Calculated properties

single Ca adatom on a free-standing pristine InSe monolayer, relaxed adsorption geometry by r²SCAN+rVV10 (remark: the spin state depends on the k-mesh) => Hirshfeld moment of Ca 0.00 μB, net spin moment 0 μB
lone Ca atom on a free-standing graphene membrane with a divacancy, 4 of its perimeter carbon atoms being replaced by O, at the first-order saddle point of the penetration path by r²SCAN+rVV10 (remark: the spin state depends on the k-mesh) => Hirshfeld moment of Ca 0.03 μB, net spin moment 0.02 μB